We ran GGA-PBEsol on Co (Fm-3m) (in tension along [110], other stresses relaxed) and found that its lowest phonon frequency (over a small supercell's wavevectors without the translations, negative if imaginary, at 5% tensile strain) is 1.29 THz.

We ran r2SCAN meta-GGA on BeO (beryllia) (P63mc, No. 186) (wurtzite phase, under pure shear stress on the (0001) plane in the [2-1-10] direction) and found that its lowest phonon frequency (over a small supercell's wavevectors without the translations, negative if imaginary, at 28% shear strain) is 3.40 THz.